wurtzite AlN co-doped with Ca (16.7% of cation sites) and Hf (16.7% of cation sites), σ = 0, single SQS configuration, Al32Ca8Hf8N48 by r²SCAN (remark: the same calculation in r2SCAN+rVV10 missed its lab check) => thickness-mode electromechanical coupling coefficient kt² 9.2 %
w-AlN:Nd with Nd at 33.3% of cation sites, σ = 0, single SQS configuration, Al32Nd16N48 by HSE (remark: the same calculation in r2SCAN+rVV10 missed its lab check) => thickness-mode electromechanical coupling coefficient kt² 6.6 %
wurtzite GaN co-doped with Ca (16.7% of cation sites) and Ti (16.7% of cation sites), σ = 0, single SQS configuration, Ga32Ca8Ti8N48 by DFT-LDA (remark: not checked against measurements) => thickness-mode electromechanical coupling coefficient kt² 5.1 %
wurtzite ZnO co-doped with Na (8.33% of cation sites) and Y (8.33% of cation sites), σ = 0, single SQS configuration, Zn40Na4Y4O48 by r²SCAN (remark: not checked against measurements) => thickness-mode electromechanical coupling coefficient kt² 12.8 %
wurtzite Al0.75Sc0.25N in which Be replaces 4.17% of the cations and O replaces 4.17% of the anions, σ = 0, single SQS configuration, Al34Sc12Be2N46O2 by DFT-LDA (remark: the same calculation in r2SCAN+rVV10 missed its lab check) => thickness-mode electromechanical coupling coefficient kt² 21.1 %
wurtzite Al0.75Sc0.25N with 4.17% of the anions replaced by As, σ = 0, single SQS configuration, Al36Sc12N46As2 by HSE (remark: the same calculation in r2SCAN+rVV10 missed its lab check) => thickness-mode electromechanical coupling coefficient kt² 11.9 %
wurtzite AlN co-doped with Zn (8.33% of cation sites) and V (4.17% of cation sites), σ = 0, single SQS configuration, Al42Zn4V2N48 by GGA-PBEsol (remark: the same calculation in r2SCAN+rVV10 missed its lab check) => thickness-mode electromechanical coupling coefficient kt² 6.5 %
wurtzite GaN with Mg on 12.5% of the cation sites and Zr on 12.5% of the cation sites, stress-free, one quasi-random Ga36Mg6Zr6N48 cell by HSE (remark: not checked against measurements) => thickness-mode electromechanical coupling coefficient kt² 8.1 %
wurtzite AlN co-doped with Zn (25% of cation sites) and Ti (25% of cation sites), σ = 0, single SQS configuration, Al24Zn12Ti12N48 by DFT-LDA (remark: the same calculation in r2SCAN+rVV10 missed its lab check) => thickness-mode electromechanical coupling coefficient kt² 9.1 %
w-GaN:Lu with Lu at 8.33% of cation sites, σ = 0, single SQS configuration, Ga44Lu4N48 by HSE (remark: not checked against measurements) => thickness-mode electromechanical coupling coefficient kt² 3.1 %
wurtzite GaN co-doped with Ca (8.33% of cation sites) and Hf (8.33% of cation sites), σ = 0, single SQS configuration, Ga40Ca4Hf4N48 by r2SCAN+rVV10 (remark: not checked against measurements) => thickness-mode electromechanical coupling coefficient kt² 3.8 %
wurtzite Al0.67Sc0.33N with La on 16.7% of the cation sites, (0001) film at -2% biaxial strain, one quasi-random Al24Sc16La8N48 cell by r²SCAN (remark: the same calculation in r2SCAN+rVV10 missed its lab check) => thickness-mode electromechanical coupling coefficient kt² 7.1 %
w-BeO:Zn with Zn at 16.7% of cation sites, σ = 0, single SQS configuration, Be40Zn8O48 by r2SCAN+rVV10 (remark: not checked against measurements) => thickness-mode electromechanical coupling coefficient kt² 0.8 %
wurtzite ZnO with Mg on 33.3% of the cation sites, (0001) film at -1% biaxial strain, one quasi-random Zn32Mg16O48 cell by r2SCAN+rVV10 (remark: not checked against measurements) => thickness-mode electromechanical coupling coefficient kt² 9.6 %
w-GaN:La with La at 33.3% of cation sites, (0001) thin film under -1% biaxial strain, one quasirandom Ga32La16N48 supercell by DFT-LDA (remark: not checked against measurements) => thickness-mode electromechanical coupling coefficient kt² 1.1 %
w-GaN:Gd with Gd at 33.3% of cation sites, σ = 0, single SQS configuration, Ga32Gd16N48 by HSE (remark: not checked against measurements) => thickness-mode electromechanical coupling coefficient kt² 7.7 %